DFT results

HSE06 run on monoclinic HfO2 (P21/c), In on Hf's site next to interstitial Li, in its lowest form at each charge (remark: the supercell may bias an open shell's anisotropy; not checked against measurements) finished: slope of defect formation energy vs. (001) biaxial tensile strain, charge state +1, Fermi level at VBM = -95 meV/%, dE^f/dε under [100] uniaxial tension, charge state +1, EF = EV = -57 meV/%